DFT results

| Crystal | Symmetry | Case | Theory | Remark | Principal ²⁹Si hyperfine value (smallest in size) [MHz] | Principal ²⁹Si hyperfine value (middle in size) [MHz] | Principal ²⁹Si hyperfine value (largest in size) [MHz] |
|---|---|---|---|---|---|---|---|
| 4H-SiC | - | complex formed by the carbon vacancy and vanadium replacing silicon, 4H polytype, charge 0, spin 1/2, on the hexagonal site of C and the hexagonal site of Si, about Cs symmetry, nucleus: Si with 4 C at 1.87 to 1.90 Å, 3.13 Å from the atom with the most spin, mean of 4 alike | HSE06 | the isotropic part lacks core polarization | -19.5 | -19.8 | -22.6 |
| diamond cubic Si | Fd-3m | Au on Si's site next to interstitial Fe, charge 0, spin 3/2, about Cs symmetry, nucleus: Si with 3 Si at 2.33 to 2.34 Å, 1 Au at 2.42 Å and 1 Fe at 2.91 Å, 2.91 Å from the atom with the most spin | HSE06 | the isotropic part lacks core polarization | -16.3 | -17.8 | -20.6 |